MnMoNbTa (F$\bar{4}$3m), neutral $\mathrm{V_{Mn}}$, vs. pure elements, 32 atoms/cell by PET-OMat-S (machine-learned potential) => energy of formation 2.8 eV
Ni$_{2}$Si$_{4}$Ti$_{3}$ (C2/m), (0 0 1) face, 20.4 Å thick layer by AM05 => electronic density of states near the Fermi level (within about 0.2 eV) 0.543 states/eV per atom
Sb2Se2S (Cm) by rev-vdW-DF2 => mean atomic volume 26 Å3/atom
Al$_{4}$As$_{3}$CdSbSe (Pm) by HSE06 => a-axis length 7.152 angstrom, b-axis lattice constant 4.128 angstrom, cell length c 17.18 angstrom, density ρ 4.269 g/cm³, average nearest-neighbor distance 2.484 angstrom, lattice parameter β (conventional cell) 97.95 degrees